Simulation summary

Crystal  Symmetry  Case  Method  Remark  Surface energy [J/m2]
Ca2Ag7  Cmcm  (001) surface, 7.1 Å film  SCAN  doubtful: it includes the strain energy of another functional's geometry  0.88